transition state for gas-phase ligand exchange between GeH4 and AlI3 to give GeH3I and AlHI2, reaction path with spin multiplicity 1 by ωB97X-D3(BJ) → absolute value of the imaginary frequency 246 cm-1, Ge–Al bond length (additional bond between the reactants) 3.05 Å, order of the additional germanium-aluminum bond between the two reacting species from Mayer analysis 0.19, Σq_Hirshfeld (atoms of reactant 1) 0.10 e
amorphous multicomponent oxide with In, Ga and Zn cations in a mole ratio of 1:4:1, O atom (bonded to 2 In and 1 Ga; 3.90 Å from the defect) at interstitial H (charge -1; as a hydroxyl; nearest metals Ga at 2.4 Å, Ga at 2.5 Å, In at 2.5 Å, Ga at 3.3 Å and Ga at 3.5 Å) by LAK on r2SCAN geometries (remark: such values missed their lab check; a learned potential made the glass; the structure isn't a minimum in HSE06; metals trap two of the electrons, and in HSE06 such forms are almost never as stable as charge +1; includes a lasting rearrangement of the glass) → C_Q(¹⁷O) 4.58 MHz
an O vacancy with added H near the interface of amorphous HfO2 on amorphous InGaZnO4, 1.9 Å into the amorphous HfO2 from interface 1 by DFT-r2SCAN (remark: one site in one model; includes a wider rearrangement of the stack; a lower structure may be missing; the passivant doesn't stay bonded at the defect; not checked against measurements) → binding energy with respect to atomic H (positive = exothermic binding) at E_F = E_V of amorphous InGaZnO4 5.08 eV, energy required to remove the H atom to a free atom, with the Fermi level at midgap of amorphous InGaZnO4 4.33 eV, energy released on binding a free H atom, with the Fermi level at the conduction-band minimum of amorphous InGaZnO4 3.57 eV
alpha-quartz silicon dioxide in P3221, trigonal, point defect Ag(Si), charge +1, spin 1, about C1 symmetry, nucleus: O with 1 Si at 1.70 Å and 1 Ag at 2.23 Å, with the most spin by DFT-HSE06 (remark: a lower, rearranged state exists; may be spin-contaminated) → ¹⁷O isotropic hyperfine coupling constant -29.2 MHz, anisotropic part b of the ¹⁷O hyperfine interaction (A∥ = a_iso + 2b) -65.9 MHz, ¹⁷O quadrupole coupling constant -14.2 MHz, η_Q 0.59, spin density integrated over the atom's Voronoi cell 0.924 electrons, l = 0 projected spin population in the atom's PAW sphere 0.014 electrons
AlP (F-43m) at a substitutional Si doping level of 7.6×10²⁰ cm⁻³ (Al-site dopant fraction x = 3.12%), without spin-orbit coupling, periodic arrangement of neutral dopant atoms, undoped bulk r2SCAN cell dimensions by HSE06 on r2SCAN geometries (remark: not checked against measurements) → Fermi level position above the conduction band edge of the undoped host in the rigid-band approximation (RBA) at the same electron count 0.363 eV, Fermi-level density of states N(E_F) for the same number of electrons in rigid host bands 3.6e+21 per eV per cm³
bare β-Si3N4 (0001) surface, O atom (in C3H7O; bonded to C, and to Si of the surface) of reacted iPrOH (split into C3H7O (on Si) and H (on N)), surface coverage 0.67 nm⁻² by HSE06 ΔSCF on r2SCAN+rVV10 geometries (remark: its lab check passed, but had no case like this; the surface is metastable, as it has a lower form; other products may be lower) → O 1s core ionization energy (relative to the vacuum level of the surface with no adsorbate, calibrated using one experimental peak) 536.91 eV
(-111) facet of monoclinic HfO2 hydroxylated to 2.3 terminal and 2.3 bridging OH sites per nm², band of the torsion of OH bonded to Hf (mixed with the Hf-O stretch of OH bonded to Hf; motion of the slab's own bonds; 2 modes per cell) at the reacting site before the step O-H* + MoF6 → O-MoF5* + HF, slab model with a cell area of 1.3 nm² by r2SCAN+rVV10 (remark: other bonds also changed, which the equation doesn't show; less sure, as it couples to atoms that were held) → portion of the band attributable to the stated motion 38 %
clean bixbyite In2O3(111) surface, surface In atom (bonded to 5 O, and to Cl of the adsorbate; 1.1 Å below the adsorbate-free surface's top heavy atom; one of 3 alike) beside reacted ZrCl4 (split into Cl3Zr (on In and O) and Cl (on In)), surface coverage 0.56 nm⁻² by r2SCAN ΔSCF on r2SCAN+rVV10 geometries (remark: its lab check passed, but had no case like this; its calibration, in a metal, may not carry over; other products may be lower) → In 3d5/2 core ionization energy (relative to the vacuum level of the surface with no adsorbate, calibrated using one experimental peak) 449.84 eV
a-In-Ga-O (cation ratio In:Ga = 1:1), O atom (neighbours Ga at 1.88 Å (which has 4 O), Ga at 1.89 Å (5 O), Ga at 1.92 Å (4 O); 2.36 Å from the defect) at interstitial H (charge -1; as H on metal; nearest metals Ga at 1.7 Å, Ga at 2.0 Å, In at 3.1 Å, In at 3.1 Å and In at 3.3 Å) by HSE06 ΔSCF on r2SCAN geometries (remark: not checked against measurements; a learned potential made the glass; usually not the lowest form at this charge; without the cell's charged background, about 0.2 eV higher per unit of positive charge) → O 1s core-level shift (CLS) from the mean O binding energy in the pristine film 0.34 eV
clean β-Mo2N(001) surface, etch step *Mo + *NH2 + HF(g) → *Mo-F + NH3(g) (HF turning NH2 into NH3; once the site has reacted with 2 HF), in-plane supercell area: 1.44 nm2 by transition-state theory on RPBE//r2SCAN+rVV10 (remark: not checked against measurements; a barrierless path may exist; a higher saddle may lie on the way; its electronic state is in doubt; r2SCAN+rVV10's magnetism here may be an artefact; the products lie above the transition state; the surface is metastable, as it has a lower form) → log10 of the pseudo-first-order rate constant in s⁻¹ per free site, from the gas at 1 Torr and 600 °C 2.4, log10(k/s⁻¹) from the adsorbed state at 25 °C 7.0, log10(k/s⁻¹) from the adsorbed state at 250 °C 9.6, log10(k/s⁻¹) from the adsorbed state at 600 °C 11.1
cubic scandium(III) oxide in Ia-3, cubic, H(i)-V(O) associate, charge 0, C1 symmetry, local vibrational mode: the highest of 2 by HSE06 at r2SCAN's lattice (remark: the H fills the vacancy) → mode frequency (harmonic) 1327 cm-1
beta-gallia, V(Ga)-In(Ga) associate, charge -1, spin 1, on the Ga site with 4 O at a mean 1.84 Å and the Ga site with 6 O at a mean 2.00 Å, about Cs symmetry, nucleus: O with 4 Ga at 1.87 to 2.09 Å, 2.74 Å from the atom with the most spin, mean of 2 alike by DFT-HSE06 → ¹⁷O principal hyperfine coupling constant (smallest in magnitude) 0.09 MHz, intermediate-magnitude principal value of the ¹⁷O hyperfine tensor 0.10 MHz, ¹⁷O HFC principal value A_ii (greatest in magnitude) -6.95 MHz, core-polarisation term of the isotropic ¹⁷O HFCC 1.82 MHz
4H-SiC:Mn (P63mc, [Mn] = 1.3×10²¹ cm⁻³, 2.78% of Si sites), neutral dopant in a periodic supercell, quasi-cubic site with 4 C neighbors, undoped r2SCAN lattice parameters, 3m site symmetry, without SOC by DFT-r2SCAN (remark: not checked against measurements; another form is close in energy, and other methods may prefer it) → magnetic moment per dopant atom 3 Bohr magnetons, spin magnetic moment at the Mn site 2.99 Bohr magnetons, magnetic moment on the nearest neighbors of Mn -0.25 Bohr magnetons
carbon in Fd-3m, cubic, point defect Zn(C), total spin moment of 1 μB in the -1 charge state and 0 μB in the -2 charge state by HISS → total mass-weighted distortion ΔQ (-1/-2) 0.59 amu^½ Å, maximum ionic displacement between the -1 and -2 charge states 0.06 Å
HO2⁻ cleavage of the Si–N bond in Si(NHSiH3)2(OH)–NHSiH3 (Si3N4 cluster model) in aqueous solution, without O–O bond scission, 1 M etchant, 3 more waters treated explicitly, associative channel by LC-ωPBE-D3(BJ)/SMD//B3LYP-D4 (remark: this method missed its lab check; the change with temperature is unreliable; ωB97M-V's Si-N barriers are far below those from measured etch rates) → log10 of the pseudo-first-order Eyring rate constant per bond in s⁻¹ at 80 °C and 1 mol/L etchant 4.0
clean copper (100) surface, ordered monolayer of C6H6O (R-OH → RO* + ½ H2, R = phenyl), areal density 3.94 nm⁻², 2-molecule supercell by rev-vdW-DF2 → average number of bonds between adsorbate and surface, N_b 3 per molecule, average adsorbate–substrate bond length d(O–Cu) 2.02 Å, average adsorbate–substrate bond length d(C–Cu) 2.44 Å